- Be2C [No. 225]: AFQMC atomization energy per atom 5.179 eV per atom [experimental value: cohesive energy = 5.12 eV per atom (cubic, atomization energy from thermochemical data at 298 K)]
- WTiZr2N4 [No. 12]: DFT (r2SCAN) shortest Zr nearest-neighbour distance 2.230 Å, longest Zr–X distance (X = first-shell neighbor) 2.276 Å
- C4H2N2O4 [No. 14], at 3 GPa: SevenNet-0+D3(BJ) (machine-learned potential) (remark: without LO-TO splitting) maximum zone-center phonon frequency (no LO-TO splitting) 3012 1/cm
- ordered TaPdAl0.5In0.5 [No. 115]: DFT (LDA) min. optical phonon freq. at Γ (imag. as negative) 110.4 1/cm